Simulation summary

Formula, Space group, Case, Functional, Remark, Result
clean C54-TiSi2(001), -, "C atom (in CH3Cl2Si; bonded to 3 H and Si) of reacted SiMeCl3 (split into CH3Cl2Si (on Si and Ti) and Cl (on Ti)), coverage 0.64 per nm²", PBEsol ΔSCF on r2SCAN+rVV10 geometries, "not checked against measurements; the thin slab distorts; the surface is metastable, as it has a lower form; other products may be lower; a charge-transfer final state, so the main line may lie higher", "core-level C 1s binding-energy shift (relative to C bonded to 3 H and Si in gaseous SiMeCl3, after adding the adsorbate-free surface's work function) -2.31 eV"
wurtzite AlN, "P6_3mc, No. 186", "Ti–C defect pair (Ti_Al–C_N), charge -1, spin 1/2, about Cs symmetry, nucleus: Ti with 1 C at 1.93 Å and 3 N at 2.02 to 2.10 Å, part of the defect and with the most spin", PBEsol on HSE06 geometries, "transition-metal guests' couplings missed their lab check; much of the isotropic part may be the PAW potential's error; the orbital term is left out, and may be large", isotropic part of the ⁴⁷Ti hyperfine tensor 27.5 MHz
wurtzite GaN, P63mc, "Fe on Ga's site next to interstitial F, in its lowest form at each charge", DD-r2SCAN, not checked against measurements, "lowest principal elastic dipole moment at charge -1 and EF = Ev (positive sign: defect expands the lattice) 11.1 eV; middle principal elastic dipole moment at charge -1, Fermi level at VBM (sign convention: positive expands the crystal) 11.4 eV; highest elastic dipole principal value for the defect with charge -1, Fermi level at the top of the valence band (expansion positive) 13.9 eV"
Ta(CH3)2(NH)Cl2 adsorbed on N-terminated ε-TaN(10-11), -, -, rev-vdW-DF2, "this method missed its lab check; some starts fell apart, so it may be short-lived", "formation energy relative to Ta(s), CH4(g), HCl(g), NH3(g) and H2(g) -4.53 eV"
bixbyite In2O3, "Ia-3, No. 206", "Ga–Ga defect pair (Ga_In–Ga_In), charge +1, spin 1/2, on the In site with 6 O at a mean 2.18 Å and the In site with 6 O at a mean 2.19 Å, about C1 symmetry, nucleus: Ga with 6 O at 1.97 to 2.09 Å, part of the defect, 2.08 Å from the atom with the most spin", DD-PBE0 on HSE06 geometries, -, ⁶⁹Ga quadrupole coupling constant 13.3 MHz; Voronoi atomic spin population ρ -0.008 electrons
Σ3 (55-1)/(117)[1-10] asymmetric tilt grain boundary in fcc Cu, -, "pulled along its normal at 0 K with the lateral lattice held, 53-site bicrystal 2.5 Å across at its narrowest with boundaries 13 Å apart, 450 eV cutoff, strain counted from the clean bicrystal's length", r²SCAN, -, "most-stretched Cu–Cu bond length at 0% strain 2.73 angstrom; largest inscribed sphere radius at 0% strain, with atoms treated as points 1.9 angstrom"
monoclinic HfO2, "P2_1/c, No. 14", "W–Si defect pair (W_Hf–Si_Hf), charge +1, spin 1/2, about C1 symmetry, nucleus: Hf with 7 O at 2.04 to 2.25 Å, 3.42 Å from the atom with the most spin", PBEsol on HSE06 geometries, -, Voronoi atomic spin population ρ 0.011 electrons
the reaction RhO(EtCp)* → Rh(EtCp)* + O* on Rh(100), -, -, RPBE//rev-vdW-DF2, a bond is so stretched that an adsorbate may be little more than its pieces, "ETS − EIS, with the adsorbed reactant as initial state 0.46 eV"
3C-GaP, -, "H–S defect pair (H_i–S_P), charge 0, C3v symmetry, local vibrational mode: the 2nd highest of 3 found about its light atoms, a bend or wag of H across its bond to Ga, 2-fold degenerate", r²SCAN, -, Δω_harm (H→D at the defect) -231.1 1/cm; harmonic H/D frequency ratio with the defect's H replaced by D 1.392
SnSSe (S-Sn-Se from the bottom) on HfSe2 bilayer as its top layer slides from the AbC AbC into the AbC BcA stacking, -, "sites lettered from the bottom, anions in capitals, strained to a common lattice", rev-vdW-DF2, not checked against measurements; sensitive to the choice of valence shells, "binding energy between the layers in AbC AbC stacking 18.93 meV/Å^2; barrier to interlayer sliding from the AbC AbC stacking order 31.28 meV per unit cell; sliding energy barrier per unit area, starting from AbC AbC stacking 2.574 meV/Å^2; Eb for sliding from AbC BcA stacking 6.97 meV per unit cell; maximum interlayer shear stress for sliding out of AbC AbC stacking 500 MPa"
diffusion of the pair of substitutional S and a vacancy on Si sites along the coincidence interface of tetragonal MoSi2(110) with Si-terminated 3C-SiC(111), -, "matched at 4:9 surface cells, rotated by 0.1°, SiC strained by -2% and -2.3%", RPBE, the same calculation in r2SCAN missed its lab check; an idealized interface, defect segregation energy with respect to bulk MoSi2 (negative = bound) -1.80 eV
amorphous In-Ga-Zn oxide (In:Ga:Zn = 2:1:3), -, "O atom (bonded to 2 In and 1 Zn; 3.99 Å from the defect) at an O vacancy (charge 0; the missing O was bonded to 3 In; nearest metals In at 1.9 Å, In at 2.0 Å, In at 2.6 Å, Ga at 2.7 Å and Ga at 3.2 Å)", r²SCAN, such values missed their lab check; a learned potential made the glass, ¹⁷O NMR quadrupolar coupling parameter C_Q 4.71 MHz; quadrupole asymmetry parameter η 0.85
"Cu(CH3CH(CH2)CH3)* → Cu* + CH3CH(CH2)CH3* at the Al/Cu-terminated η2-CuAl(001) surface, with axes labelled so that b < c < a", -, -, r2SCAN+rVV10//rev-vdW-DF2, this method puts whole depositions too far uphill, ΔE_rxn (species adsorbed separately) 0.28 eV
SiC, "F-43m, No. 216", "C primary knock-on atom (PKA), bonded to 4 Si, 184-atom cell at 0 K, kicked along [-0.2 -1 -0.57], 29° from pointing at a bonded neighbour, on a line that passes 0.9 Å from the Si atom 1.6 Å ahead", r2SCAN molecular dynamics, -, highest kinetic energy reached by any atom except the primary knock-on atom after a recoil of 11.9 eV 2.9 eV; highest kinetic energy reached by any atom except the primary knock-on atom after a recoil of 17.2 eV 4.1 eV; highest kinetic energy reached by any atom except the primary knock-on atom after a recoil of 20.6 eV 4.8 eV; highest kinetic energy reached by any atom except the primary knock-on atom after a recoil of 24.8 eV 5.6 eV; highest kinetic energy reached by any atom except the primary knock-on atom after a recoil of 29.7 eV 6.4 eV; highest kinetic energy reached by any atom except the primary knock-on atom after a recoil of 32.6 eV 6.8 eV
alpha-quartz SiO2, P3221, "C on Si's site next to interstitial Cu, charge 0, C1 symmetry, local vibrational mode: the 3rd highest of 3, in a phonon gap", RPBE at r2SCAN's lattice, "its lab check passed, but had no case like this", ν_harm 913 1/cm
NH2 adsorbed on the clean m-ZrO2(001) surface, -, "coverage 0.93 per nm², intact", r2SCAN+rVV10, "not checked against measurements; the surface is metastable, as it has a lower form", adsorption energy (negative if bound) -1.65 eV